Simulation summary

| Compound | Space group | System | Theory | Result |
|---|---|---|---|---|
| GaAl5PAs5 | P3m1 | +2.4% biaxial strain in the (0001) plane, other dimensions held | DFT-PBEsol | energy relative to the unstrained cell 14.03 meV/atom; mean in-plane stress, positive in tension 3.970 GPa |
| Al3GaC2O2 | Fmm2 | -0.8% uniaxial strain along [010] | DFT (LDA) | energy relative to the unstrained cell 0.514 meV/atom; uniaxial stress, positive in tension -1.899 GPa |